First-principles data

DFT (PBEsol) run on α-cristobalite SiO2(101) surface with 4.9 single silanol groups per nm², band of the O-H stretch of OH bonded to Si (one mode per cell) at the reacting site before the step O-SiMe3* + MgCp2 → O-Mg(C5H5)* + Si(C5H5)Me3 (earlier: SiMe3(NMe2) binds at O-H and loses NMe2 as HNMe2), supercell cross-section 1.6 nm² (remark: such values missed their lab check in r2SCAN+rVV10) finished: harmonic frequency ω = 3651 cm^-1
rev-vdW-DF2 run on β-Si3N4(0001) covered with NH2 (6.0 nm⁻²) and NH (6.0 nm⁻²), band of the rock of CH3 bonded to C (mixed with the twist of CH2 bonded to C and Si; one mode per cell) at the reacting site after the step N-H* + Si(nPr)(OMe)3 → N-Si(nPr)(OMe)2* + MeOH, supercell cross-section 1.5 nm² (remark: such values missed their lab check in r2SCAN+rVV10; the product may have lower forms) finished: harmonic frequency ω = 1199 cm^-1
rev-vdW-DF2 run on bare Si(100), with buckled dimers (p(2×2)), band of the skeletal bend at N bonded to two C and Si (mixed with the motion of the slab's own bonds; one mode per cell) at the reacting site after the step HfCp(NMe2)3 → Hf(C5H5)(NMe2)2* + NMe2*, 1.2 nm² cell (remark: the product may have lower forms) finished: harmonic frequency ω = 379 cm^-1
DFT (PBEsol) run on bare Ru(0001) surface, band of the C-O stretch of CO bonded to Ru (one mode per cell) at the reacting site after the step CoCp(CO)2 → Co(C5H5)(CO)* + CO*, supercell cross-section 1.0 nm² (remark: such values missed their lab check in r2SCAN+rVV10; the product may have lower forms) finished: harmonic frequency ω = 1962 cm^-1